DFT results

| Crystal | Space group | Case | Method | Remark | Result | experiment |
|---|---|---|---|---|---|---|
| (100) orthorhombic NiGe surface | Pnma, orthorhombic | film thickness 7.9 Å | WC | - | work function 4.55 eV | - |
| rhombohedral ordered LiTa0.5Nb0.5O3 | R3, rhombohedral | - | PBEsol | - | volume 10.6 Å³ per atom | - |
| ZrO2 | Pca21 | (100) surface, 10.5 Å film | PBE | doubtful: it includes the strain energy of another functional's geometry | surface energy 1.11 J/m² | ZrO2 (monoclinic, P21/c): mean surface energy = 2.9 J/m² (surface enthalpy, hydrated surface, averaged over facets, calorimetry on nanoparticles) |
| (010) orthorhombic Cd2SnO4 surface | Pbam, orthorhombic | film thickness 5.0 Å | LDA | - | ionization potential 6.05 eV | - |
| monoclinic InGa2Se3 | Cm, monoclinic | isolated sheet, 1-layer slab | HSE06@PBE | doubtful | ionization potential 6.17 eV | - |
| (11-20) rhombohedral ordered ZnS0.6Se0.4 surface | R3m, rhombohedral | film thickness 3.9 Å | PBEsol | - | mean distance to the nearest neighbour 2.263 Å; distance between the film's outermost nuclei 2.451 Å; shortest distance between two atoms 2.234 Å | - |
| (10-10) hexagonal H4NF surface | P6_3mc, hexagonal | film thickness 3.8 Å | r²SCAN+D3(BJ) | - | ionization potential 7.00 eV | - |
| boron subarsenide (B6As) | - | neutral O_i, supercell of 56 atoms, under arsenic-rich conditions | revTPSS | doubtful: it includes the strain energy of another functional's geometry | defect formation energy -1.06 eV | - |